ZrC (zirconium carbide) (space group Fm-3m), Ta diffusing by the vacancy mechanism, substituting for Zr, as a complex with a vacant Zr site
functional: optB86b-vdW on r2SCAN geometries
remark: not checked against measurements; a lower path may be missing; activation energies built on it missed their lab check
migration barrier (in all three dimensions): 5.50 eV
top of the highest hop in which the guest moves (above the lowest guest-vacancy pair): 5.50 eV

lone Ag adatom on 3% biaxially compressed Cu(111)
functional: r2SCAN+rVV10
remark: this method missed its lab check on metal adatoms
adsorption energy from the free atom (negative if bound): -2.732 eV

the reaction HCHO* → CH2* + O* on Mo(110) precovered with 2.9 (CH3)3CN per nm², 1.75 nm² cell
functional: optB88-vdW//rev-vdW-DF2
remark: the same calculation in rev-vdW-DF2 missed its lab check on clean surfaces' barriers; the clean surface's cell may differ in width
energy of the transition state less that on the clean surface, both relative to the gas: 0.26 eV

the reaction RuCp2* → Ru(Cp)* + (Cp)* on Ru(10-15) precovered with 11.8 H per nm², 1.69 nm² cell
functional: rev-vdW-DF2
remark: this method missed its lab check on clean surfaces' barriers
energy of the transition state relative to the gas-phase reactant: -2.13 eV

Nb(110) + 13.0 I/nm² (adsorbed on the bare surface), removal of one surface atom as NbI3(g), 0.92 nm² surface cell
functional: r2SCAN+rVV10
remark: not checked against measurements; a rebuilt layer, which a real surface needn't reach; an upper bound
removal energy (at the easiest site found, with any ligands taken from the surface): 2.58 eV

rutile germanium dioxide, (N_O–V_O) defect complex, charge 0, spin 1/2, about C2v symmetry, nucleus: Ge with 1 N at 1.80 Å and 4 O at 1.82 to 1.93 Å, 3.65 Å from the atom with the most spin, mean of 2 alike
functional: PBEsol on HSE06 geometries
remark: this charge is never the stable one
quadrupole coupling eQVzz/h of ⁷³Ge: 59.1 MHz
net spin on the atom (in its Voronoi cell): 0.118 electrons

bare Co(0001), C atom (bonded to 3 H and N; one of 6 alike) of intact adsorbed SiH(NMe2)3, coverage 1.19 per nm²
functional: r2SCAN on r2SCAN+rVV10 geometries
remark: at best metastable, as a reacted form is lower
Bader charge of C (ground state): 0.40 e
range of the initial-state C 1s shifts over the like atoms (highest less lowest): 0.10 eV

AlMe2(OiPr) adsorbed on bare β-Si3N4(0001), associative (non-dissociative) adsorption at 0.67 nm⁻²
functional: r2SCAN+rVV10
remark: the surface is metastable, as it has a lower form; at best metastable, as a reacted form is lower in r2SCAN+rVV10
shortest bond from adsorbate C to surface Si: 1.90 Å
shortest bond from adsorbate Al to surface N: 1.80 Å
shortest bond from adsorbate O to surface Si: 1.72 Å
largest change in Al-C bond length on adsorption: 0.313 Å
largest change in Al-O bond length on adsorption: 0.200 Å
largest change in C-O bond length on adsorption: 0.070 Å

a free-standing (001) film of 6 cation layers cut from θ (C2/m) Al2O3, indexed on a 11.8 × 2.9 × 5.6 Å cell, bare
functional: HSE06 on r2SCAN+rVV10 geometries
remark: this method missed its lab check; the k-mesh can miss a band edge
ionisation energy (from the bulk band edge, mean of both faces): 10.96 eV

gaseous ZnCp2, name: bis(cyclopentadienyl)zinc
functional: binary-encounter-Bethe (BEB) theory on G0W0 levels//ωB97X-D3(BJ)
remark: not checked against measurements
total electron-impact ionization cross section at 50 eV: 25.2 Å²
total electron-impact ionization cross section at 70 eV: 26.7 Å²
total electron-impact ionization cross section at 100 eV: 26.1 Å²
total electron-impact ionization cross section at 200 eV: 21.2 Å²
total electron-impact ionization cross section at 500 eV: 12.9 Å²
total electron-impact ionization cross section at 1000 eV: 7.95 Å²

Sn_Zr in a-ZrB2, unweighted average over sites
functional: PBEsol on r2SCAN geometries
remark: not checked against measurements; a learned potential made the glass
substitution energy (against bulk Sn and bulk Zr): 3.46 eV

Mo(110)/wz-Al0.67Sc0.33N(0001)/Mo(110) heterostructure under short-circuit conditions, 8 cation planes thick, ordered alloy with zigzag chains of the rarer cation, at -2% biaxial strain, bcc Mo strained to fit the film, abrupt single-domain model, planes counted from the interface that the polarization points away from
functional: r2SCAN+rVV10
remark: not checked against measurements; the electrode is strained by up to 6.3%
density of states at the Fermi level in cation plane 7: 0.0096 per eV per cation
density of states at the Fermi level in cation plane 8: 0.048 per eV per cation

bare monoclinic ZrO2(-111), C atom (bonded to 3 H and C) of intact adsorbed EtCOOH, coverage 0.75 per nm²
functional: r2SCAN ΔSCF on r2SCAN+rVV10 geometries
remark: its lab check passed, but had no case like this; at best metastable, as a reacted form is lower; a bond of the surface opens
core-level C 1s binding energy (from the vacuum level of the adsorbate-free surface, calibrated to one measured line): 289.75 eV

V2N (divanadium nitride) (space group P-31m), point defect In_N, lowest-energy inequivalent site
functional: optB86b-vdW on r2SCAN geometries
remark: not checked against measurements
solution energy (against bulk In and N2): 9.47 eV

Au at the Cu(111)/Ta2N(0001) coincidence interface (trigonal Ta2N, Ta-terminated), one solute atom per 0.72 nm², with Ta2N strained -1.2% and -1.2% to fit a 13:9 surface-cell match at 13.9° rotation
functional: r2SCAN
remark: not checked against measurements; an idealized interface, with no sites tried inside the Ta2N
segregation energy from a substitutional site in bulk Cu (negative if bound) (most stable site): -0.15 eV

CuAu-I Ga0.5Al0.5As, point defect Ge_Ga, alloy with an ordered atomic arrangement
functional: DD-RSH-CAM
remark: a lower state may be missing; a charge may not be stable; a further charge may be stable; this method missed its lab check
lowest stable charge: -1 e

amorphous Ga-Zn oxide (Ga:Zn = 2:1), O atom (bonded to 1 Ga and 2 Zn at 1.81 to 1.96 Å), defect-free, quenched sample 5
functional: r2SCAN with semicore states
remark: such values missed their lab check; a learned potential made the glass
quadrupole coupling C_Q of ¹⁷O: 5.07 MHz

amorphous In-Ga-Zn oxide (In:Ga:Zn = 1:3:2), O atom (bonded to 2 Ga and 1 Zn; 3.50 Å from the defect) at interstitial H (charge +1; as a hydroxyl; nearest metals Ga at 2.4 Å, Zn at 2.6 Å, In at 3.0 Å, Ga at 3.1 Å and Zn at 3.3 Å)
functional: r2SCAN
remark: such values missed their lab check; a learned potential made the glass
quadrupole coupling C_Q of ¹⁷O: 5.24 MHz
field-gradient asymmetry η: 0.09

AlN (aluminum nitride), (Ge_Al–Hf_Al) defect complex, charge -2, atom: N with 3 Al at 1.78 to 1.95 Å and 1 Hf at 2.01 Å, 2.0 Å from the defect
functional: HSE06 ΔSCF on r2SCAN geometries
remark: such values missed their lab check
core-level N 1s binding-energy shift (relative to the perfect crystal): -2.59 eV

TaN (tantalum nitride) (space group P-62m), Li diffusing by the vacancy mechanism, substituting for Ta, as a complex with a vacant Ta site
functional: RPBE on r2SCAN geometries
remark: not checked against measurements; may not be converged with the cell's size; a structure wasn't relaxed in its final electronic state
solute-vacancy binding energy (positive if they attract): -0.48 eV

hydroxylated m-HfO2(-111) surface (OH coverage: 2.3 nm⁻² terminal, 2.3 nm⁻² bridging), band of the C-C stretch of CH3 bonded to C (2 modes per cell) at the reacting site after the step O-H* + GaEt3 → O-GaEt2* + C2H6, cell area 1.3 nm²
functional: PBEsol
remark: not checked against measurements; the product may have lower forms
infrared intensity (per cell, field normal to the surface): 0.3 km/mol

La_W in a-WN, unweighted average over sites
functional: r2SCAN
remark: not checked against measurements; a learned potential made the glass; only 1 site gave a value; sites were chosen for an easy hop of the host's atom
binding energy to a neighbouring W vacancy (positive if they attract): 0.12 eV

SiF2N(CH3)2* dissociation into N(CH3)2* + SiF2* on the silicon-terminated (210) surface of HfSi (b < c < a setting)
functional: optB88-vdW//rev-vdW-DF2
remark: the same calculation in rev-vdW-DF2 missed its lab check
activation barrier from the adsorbed reactant: 0.69 eV

an O vacancy with added H near the interface of amorphous SiO2 on β-Ga2O3(-201), 1.0 Å into the β-Ga2O3 from interface 1
functional: HISS
remark: one site in one model; a metastable level in HSE06; the passivant doesn't stay bonded at the defect; the defect moves or rebonds away from this site; a nearby site is lower; a lower state of another sort isn't counted; includes a wider rearrangement of the stack; its depth differs with its charge; the same calculation in HSE06 missed its lab check
transition level above valence band of β-Ga2O3 (+3/+2): 3.34 eV